- (100) surface of MgO, initially bare, where 11.4 O per nm² are each replaced by 2 F, recoil ejection of Mg from the surface, single recoil event of 15.9 eV, Mg knocked outward at 0° to the surface normal, starting 0.45 Å below the highest atom, 5 Mg-F bonds to the substrate, 1.41 nm² supercell at 0 K: r2SCAN molecular dynamics kinetic energy of the Mg along the normal (at 44.31 fs) 3.24 eV, kinetic energy of the Mg along the normal (at 53.59 fs) 2.55 eV, kinetic energy of the Mg along the normal (at 66.15 fs) 2.01 eV, kinetic energy of the Mg along the normal (at 80.01 fs) 1.67 eV, kinetic energy of the Mg along the normal (at 92.56 fs) 1.42 eV